First-principles data

1. AgFeCr4Se8 (F-43m): r²SCAN average phonon wavenumber 170 cm⁻¹, Debye temperature from the mean phonon frequency 326 K, widest gap in the phonon density of states 22 cm⁻¹, vibrational energy at 0 K 31.6 meV/atom, constant-volume specific heat capacity at 298 K 0.327 kJ/(kg K)
2. NaTmS2 (R-3m), electrons: HSE thermoelectric power at 300 K and a carrier density of 1e+18 cm⁻³ -530 μV K⁻¹, thermoelectric power at 300 K and a carrier density of 1e+19 cm⁻³ -334 μV K⁻¹, thermoelectric power at 300 K and a carrier density of 1e+20 cm⁻³ -152 μV K⁻¹, thermoelectric power at 300 K and a carrier density of 1e+21 cm⁻³ -41 μV K⁻¹
3. gadolinium tantalum oxide (GdTa7O19) (P-6c2): r²SCAN F_vib including zero-point energy at 50 K 70 meV/atom, F_vib including zero-point energy at 100 K 68 meV/atom, F_vib including zero-point energy at 200 K 58 meV/atom, F_vib including zero-point energy at 298 K 42 meV/atom, F_vib including zero-point energy at 600 K -45 meV/atom, F_vib including zero-point energy at 1000 K -215 meV/atom
4. scandium tin telluride (Sc2SnTe4) (C2/m), conduction-band electrons: HSE06 + SOC thermoelectric power at 600 K and a carrier density of 1e+18 cm⁻³ -156 μV K⁻¹, thermoelectric power at 600 K and a carrier density of 1e+19 cm⁻³ -339 μV K⁻¹, thermoelectric power at 600 K and a carrier density of 1e+20 cm⁻³ -203 μV K⁻¹, thermoelectric power at 600 K and a carrier density of 1e+21 cm⁻³ -66 μV K⁻¹
5. BaAu2F8 (I-4), electrons: r2SCAN + SOC (remark: The electrons are so heavy that they may hop rather than move in bands, which the calculation assumes) thermoelectric power at 600 K and a carrier density of 1e+18 cm⁻³ -809 μV K⁻¹, thermoelectric power at 600 K and a carrier density of 1e+19 cm⁻³ -610 μV K⁻¹, thermoelectric power at 600 K and a carrier density of 1e+20 cm⁻³ -412 μV K⁻¹, thermoelectric power at 600 K and a carrier density of 1e+21 cm⁻³ -213 μV K⁻¹
6. antifluorite Mg2Sn (Fm-3m), holes: HSE06 + SOC thermoelectric power at 900 K and a carrier density of 1e+18 cm⁻³ -48 μV K⁻¹, thermoelectric power at 900 K and a carrier density of 1e+19 cm⁻³ -29 μV K⁻¹, thermoelectric power at 900 K and a carrier density of 1e+20 cm⁻³ 111 μV K⁻¹, thermoelectric power at 900 K and a carrier density of 1e+21 cm⁻³ 86 μV K⁻¹
7. W3MoSe6S2 (P3m1): r2SCAN+rVV10 W RMS displacement per axis at 0 K 0.027 Å, Mo RMS displacement per axis at 0 K 0.031 Å, Se RMS displacement per axis at 0 K 0.036 Å, S RMS displacement per axis at 0 K 0.044 Å
8. yttrium gallium oxide (Y3GaO6) (Cmc21), mobile holes (h⁺): HSE06 + SOC thermoelectric power at 600 K and a carrier density of 1e+18 cm⁻³ 724 μV K⁻¹, thermoelectric power at 600 K and a carrier density of 1e+19 cm⁻³ 525 μV K⁻¹, thermoelectric power at 600 K and a carrier density of 1e+20 cm⁻³ 327 μV K⁻¹, thermoelectric power at 600 K and a carrier density of 1e+21 cm⁻³ 132 μV K⁻¹
9. barium silver sulfide (BaAg2S2) (P-3m1): r2SCAN + SOC S (undoped, 900 K) -490 μV K⁻¹
10. wolframite-type gallium orthotantalate (P2/c), absolute temperature 600 K: r²SCAN phonon frequency below which 50% of the heat is carried 76 cm⁻¹, phonon frequency below which 90% of the heat is carried 319 cm⁻¹
11. CsCrCl3 (C2/c): r2SCAN+U+rVV10 maximum phonon frequency 328 cm⁻¹, highest zone-centre LO frequency 328 cm⁻¹, average phonon wavenumber 143 cm⁻¹, Debye temperature from the mean phonon frequency 275 K, widest gap in the phonon density of states 21 cm⁻¹, vibrational energy at 0 K 26.7 meV/atom
12. LiFeSe4O10 (Pnc2): r2SCAN+U Li RMS displacement per axis at 0 K 0.095 Å, Fe RMS displacement per axis at 0 K 0.042 Å, Se RMS displacement per axis at 0 K 0.039 Å, O RMS displacement per axis at 0 K 0.064 Å